Simulation summary

monoclinic Cs4Te2Se3S (Pm, no. 6); a fit to the RPA's screening (on r2SCAN's bands); range-separation parameter μ: 1.14 Å⁻¹